Simulation summary

At the r2SCAN level, U2Ga3Al in P63/mmc shows an avg. Im ε$_{inter}$ for λ from 800 to 2500 nm of 51.
At the r2SCAN level, monoclinic Au$_6$AlSn in C2/m, #12 shows an avg. Im ε$_{inter}$ for λ from 800 to 2500 nm of 54.
According to r2SCAN, orthorhombic Pd$_6$AgZn$_5$ in Immm, #71 has an avg. Im ε$_{inter}$ for λ from 800 to 2500 nm of 16.
At the r2SCAN level, orthorhombic WMnCo in Imma, #74 shows an avg. Im ε$_{inter}$ for λ from 800 to 2500 nm of 52.
According to r2SCAN, Ba4SrAl6 in P-6m2 has an avg. Im ε$_{inter}$ for λ from 800 to 2500 nm of 27.
At the r2SCAN level, hexagonal LaMn$_3$Ge$_2$ in P6$_3$/mmc, #194 shows an avg. Im ε$_{inter}$ for λ from 800 to 2500 nm of 23.
At the r2SCAN+rVV10 level, monoclinic La$_6$Ir$_2$SeS$_3$ in C2/m, #12 shows an avg. Im ε$_{inter}$ for λ from 800 to 2500 nm of 19.
At the r2SCAN level, tetragonal PdIn$_4$ in I4/mmm, #139 shows an avg. Im ε$_{inter}$ for λ from 800 to 2500 nm of 38.
According to r2SCAN+rVV10, monoclinic SrNiSb in C2/m, #12 has an avg. Im ε$_{inter}$ for λ from 800 to 2500 nm of 13.
According to r2SCAN+rVV10, triclinic Ba$_2$Sn$_3$Bi$_4$ in P-1, #2 has an avg. Im ε$_{inter}$ for λ from 800 to 2500 nm of 32.
At the r2SCAN level, tetragonal Sc$_5$RuGa$_4$ in P4/mmm, #123 shows an avg. Im ε$_{inter}$ for λ from 800 to 2500 nm of 25.
According to r2SCAN+rVV10, monoclinic Bi$_2$SbSe$_4$ in C2/m, #12 has an avg. Im ε$_{inter}$ for λ from 800 to 2500 nm of 12.